DFT results

crystal & space group & theory & remark & result \\
\hline
Ba$_4$BiTe$_2$I & I4/mmm, #139 & LDA & doubtful: the gap is so narrow that the bands may be inverted & electron band mass 0.27 mₑ \\
Ru-Ag-Ni compound Ru$_3$Ag$_2$Ni$_7$ & P3m1, #156 & PBEsol & - & magnetic moment 0.19 μB per atom \\